Simulation summary

[DFT (PBE)] WMoTe4 (P-3m1), Bi substituting for Te (site 3 of 4), 1 in 24 (remark: doubtful): total magnetic moment per cell = 0.000 μ_B, largest atomic spin magnetic moment = 0.000 μ_B
[DFT (LDA)] C5 Ge1 Si5 Sn1 (R3), Si-site P (PSi) (site 2 of 3), 1 in 10 (remark: doubtful): total magnetic moment per cell = 0.000 μ_B, largest atomic spin magnetic moment = 0.000 μ_B